Computed values

Task: estimate the r2SCAN meta-GGA result for LaRuSi3 (space group I4mm, tetragonal).
Answer: formation energy from the elements -0.73 eV/atom

Task: estimate the r2SCAN meta-GGA result for Rb2InGe4As7 (space group Cm).
Answer: formation energy from the elements -0.30 eV/atom